Formula; Space group; observed; Functional; Result
HfZr₂N₄; Imma, No. 74; -; DFT (PBEsol); "density 7.470 g/cm³; mean distance to the nearest neighbour 2.117 Å; lattice constant a 6.383 Å; lattice constant b 6.416 Å; lattice constant c 9.052 Å; mean distance from Hf to its 4 nearest neighbours 2.181 Å"
tetragonal scheelite bismuth orthovanadate; I4₁/a, No. 88; "a = 5.147, c = 11.722 Å (tetragonal scheelite type); BiVO4 (pucherite, Pbcn): density = 6.57 g/cm³"; r2SCAN meta-GGA; "density 7.036 g/cm³; mean distance to the nearest neighbour 1.846 Å; lattice constant a 5.130 Å; lattice constant c 11.62 Å; mean distance from Bi to its 8 nearest neighbours 2.453 Å"
ordered In₀.₅Al₀.₅P₀.₂₅As₀.₇₅; Pmm2, No. 25; -; DFT (PBEsol); "density 4.534 g/cm³; mean distance to the nearest neighbour 2.472 Å; lattice constant a 4.114 Å; lattice constant b 8.256 Å; lattice constant c 5.815 Å; mean distance from Al to its 4 nearest neighbours 2.454 Å"
In₃W; Fm3̄m, No. 225; -; DFT (PBE); "density 10.10 g/cm³; mean distance to the nearest neighbour 3.044 Å; lattice constant a 7.029 Å; mean distance from W to its 8 nearest neighbours 3.044 Å; mean distance from In to its 8 nearest neighbours 3.044 Å"
ordered In₀.₂₅Al₀.₇₅As₀.₇₅P₀.₂₅; Cm, No. 8; -; DFT (PBEsol); "density 4.012 g/cm³; mean distance to the nearest neighbour 2.427 Å; lattice constant a 8.096 Å; lattice constant b 8.085 Å; lattice constant c 6.991 Å; β of the conventional cell 125.2 °"
Ge9Sn2Si; Cm; -; r2SCAN meta-GGA; "density 5.209 g/cm³; mean distance to the nearest neighbour 2.469 Å; lattice constant a 15.27 Å; lattice constant b 4.084 Å; lattice constant c 9.773 Å; β of the conventional cell 105.9 °"
Ge₂Sb₂Se₃S₂; Cm, No. 8; -; DFT-LDA; "density 5.412 g/cm³; mean distance to the nearest neighbour 2.589 Å; lattice constant a 12.25 Å; lattice constant b 5.544 Å; lattice constant c 8.672 Å; β of the conventional cell 134.0 °"
In4Sb2AsP; P-42m; -; DFT (PBE); "density 5.228 g/cm³; mean distance to the nearest neighbour 2.699 Å; lattice constant a 6.348 Å; lattice constant c 6.375 Å; mean distance from Sb to its 4 nearest neighbours 2.832 Å; mean distance from P to its 4 nearest neighbours 2.643 Å"
TiSiC₂; P4̄m2, No. 115; -; DFT (PBEsol); "density 3.568 g/cm³; mean distance to the nearest neighbour 1.937 Å; mean distance from Si to its 4 nearest neighbours 1.910 Å; mean distance from Ti to its 4 nearest neighbours 2.018 Å"
Mn₂VPO₇; Cm, No. 8; -; DFT (PBE); "density 3.788 g/cm³; mean distance to the nearest neighbour 1.708 Å; lattice constant a 6.495 Å; lattice constant b 8.653 Å; lattice constant c 4.867 Å; β of the conventional cell 103.1 °"
ordered K₀.₅Na₀.₅Y₂CuS₄; Amm2, No. 38; -; DFT (PBEsol); "density 3.880 g/cm³; mean distance to the nearest neighbour 2.542 Å; lattice constant a 13.49 Å; lattice constant b 3.878 Å; lattice constant c 13.11 Å; mean distance from K to its 6 nearest neighbours 3.117 Å"
BaSrTiSnO₆; Pmm2, No. 25; -; DFT-LDA; "density 6.417 g/cm³; mean distance to the nearest neighbour 2.092 Å; lattice constant a 5.593 Å; lattice constant b 5.616 Å; lattice constant c 4.017 Å; mean distance from Ba to its 12 nearest neighbours 2.830 Å"
In₆Te₄SeS; Cm, No. 8; -; PBE+D3(BJ); "density 6.261 g/cm³; mean distance to the nearest neighbour 2.767 Å; lattice constant a 12.07 Å; lattice constant b 4.311 Å; lattice constant c 14.20 Å; β of the conventional cell 109.9 °"
Al₃Cu; Pm3̄m, No. 221; -; DFT (PBEsol); "density 4.044 g/cm³; mean distance to the nearest neighbour 2.758 Å; lattice constant a 3.900 Å; mean distance from Cu to its 12 nearest neighbours 2.758 Å; mean distance from Al to its 12 nearest neighbours 2.758 Å"
ordered PtNiSi₁.₅Ge₀.₅; I4mm, No. 107; -; DFT (PBEsol); "density 10.38 g/cm³; mean distance to the nearest neighbour 2.381 Å; lattice constant a 4.658 Å; lattice constant c 9.802 Å; mean distance from Si to its 10 nearest neighbours 2.604 Å; mean distance from Ge to its 10 nearest neighbours 2.607 Å"
CaTe₂; Pa3̄, No. 205; -; r2SCAN meta-GGA; "density 4.500 g/cm³; mean distance to the nearest neighbour 2.917 Å; lattice constant a 7.582 Å; mean distance from Ca to its 6 nearest neighbours 3.197 Å"
LiTaO3; R-3c; "a = 5.22, c = 13.763 Å (trigonal); LiTaO3 (R3c): density = 7.454 g/cm³"; DFT (PBE); "density 7.199 g/cm³; mean distance to the nearest neighbour 1.987 Å; lattice constant a 5.224 Å; lattice constant c 13.81 Å; mean distance from Ta to its 6 nearest neighbours 1.998 Å"
Sr₂Pb₂Bi₃Cl₃; Cm, No. 8; -; DFT (PBE); "density 6.280 g/cm³; mean distance to the nearest neighbour 3.052 Å; lattice constant a 15.88 Å; lattice constant b 4.906 Å; lattice constant c 10.22 Å; β of the conventional cell 118.5 °"
ordered Cs₀.₅K₀.₅HF₂; I422, No. 97; -; DFT-LDA; "density 3.518 g/cm³; mean distance to the nearest neighbour 1.570 Å; lattice constant a 5.758 Å; lattice constant c 7.117 Å; mean distance from K to its 8 nearest neighbours 2.847 Å; mean distance from Cs to its 8 nearest neighbours 2.847 Å"
CoRuPt₂Ni₄Si₈; Cm, No. 8; -; r2SCAN meta-GGA; "density 8.082 g/cm³; mean distance to the nearest neighbour 2.316 Å; lattice constant a 10.54 Å; lattice constant b 6.619 Å; lattice constant c 7.941 Å; β of the conventional cell 131.5 °"
CdMg2ZnTe4; Pm; -; DFT (PBEsol); "density 4.755 g/cm³; mean distance to the nearest neighbour 2.714 Å; lattice constant a 7.364 Å; lattice constant b 4.482 Å; lattice constant c 7.796 Å; β of the conventional cell 90.01 °"
ordered Zn₀.₇₅Hg₀.₂₅S; P4̄3m, No. 215; -; DFT (PBEsol); "density 5.273 g/cm³; mean distance to the nearest neighbour 2.357 Å; lattice constant a 5.488 Å; mean distance from Zn to its 4 nearest neighbours 2.335 Å; mean distance from Hg to its 4 nearest neighbours 2.512 Å"
HfSi₂N₄; I4̄2d, No. 122; -; DFT (PBEsol); "density 6.700 g/cm³; mean distance to the nearest neighbour 1.786 Å; lattice constant a 7.073 Å; lattice constant c 5.760 Å; mean distance from Hf to its 4 nearest neighbours 2.107 Å"
ordered Al₂Zr₀.₅Ti₀.₅O₅; Amm2, No. 38; -; r2SCAN meta-GGA; "density 3.969 g/cm³; mean distance to the nearest neighbour 1.865 Å; lattice constant a 9.995 Å; lattice constant b 3.607 Å; lattice constant c 9.447 Å; mean distance from Ti to its 6 nearest neighbours 1.980 Å"